Simulation summary

1. K2RbCl3 (I4/mmm), S on the Cl site (next to 2 K and 4 Rb), substitution level 1/15: PET-OMat-S+D3(BJ) (machine-learned potential) energy of substitution 3.35 eV
2. InGa2AlO6 (R3), Zn on the In site, substitution level 1/4: GGA-PBE energy of substitution 2.05 eV
3. Hf2GeSiO8 (C2), La substituting for Hf (site 2 of 2), 1 in 4: PET-OMat-S (machine-learned potential) energy of substitution 2.99 eV
4. ScInAl2O6 (R3), Mo on the Sc site, substitution level 1/4: GGA-PBE energy of substitution 5.96 eV
5. shandite Ni3Pb2S2, Cd on the Pb site (8-fold site), substitution level 1/8: r²SCAN energy of substitution 0.00 eV
6. 1T-PtSe2 (P-3m1), Te substituting for Se, 1 in 18: PET-OMAD-S (machine-learned potential) (remark: doubtful: it includes the strain energy of another functional's geometry) energy of substitution 0.18 eV
7. Ge3Si (R3m), Sb on the Ge site (next to 1 Ge and 3 Si), substitution level 1/21: revPBE (remark: doubtful: it includes the strain energy of another functional's geometry) energy of substitution 0.91 eV
8. D019 MgCd3, In on the Cd site, substitution level 1/18: AM05 (remark: doubtful: it includes the strain energy of another functional's geometry) energy of substitution 0.14 eV
9. HfZr2TiN4 (P2/m), Pb on the Zr site (site 2 of 2), substitution level 1/8: r2SCAN+rVV10 (remark: doubtful: it includes the strain energy of another functional's geometry) energy of substitution 7.61 eV
10. LiAlS2 (R3m), Pb substituting for Al, 1 in 7: GGA-PBEsol energy of substitution 2.30 eV
11. Al6PAs4Sb (P3m1), Si on the As site (site 3 of 4), substitution level 1/16: PW91 (remark: doubtful: it includes the strain energy of another functional's geometry) energy of substitution 1.78 eV
12. YRu2Si2 (I4/mmm), Hf on the Y site, substitution level 1/5: GGA-PBEsol energy of substitution 0.92 eV
13. GeSi2 (Cm), B on the Si site (site 8 of 8), substitution level 1/16: SevenNet-0 (machine-learned potential) energy of substitution 0.84 eV
14. TiPt3Si4 (Pm), Ga substituting for Si (site 2 of 4), 1 in 16: WC (remark: doubtful: it includes the strain energy of another functional's geometry) energy of substitution 0.15 eV
15. Co3PtSi4 (R3), Zn substituting for Co, 1 in 12: r²SCAN (remark: doubtful: it includes the strain energy of another functional's geometry) energy of substitution 2.42 eV
16. RuB2 (Pmmn), Co substituting for Ru, 1 in 8: SCAN (remark: doubtful: it includes the strain energy of another functional's geometry) energy of substitution 0.99 eV